DFT results

| crystal | symmetry | system | functional | result |
|---|---|---|---|---|
| V2TaTiO6 | No. 146 | - | PBEsol+DMFT | largest lasting moment of a d shell in the paramagnet 2.662 μB; largest instantaneous moment of a d shell 2.826 μB |
| Cu2MnGeS4 | I-42m | Cd substituting for Cu, 1 in 8 | DFT (r2SCAN) | lattice constant a 5.425 Å; lattice constant c 10.60 Å; mean distance from the doped site to its 4 nearest neighbours 2.506 Å; change in volume per atom 2.627 % |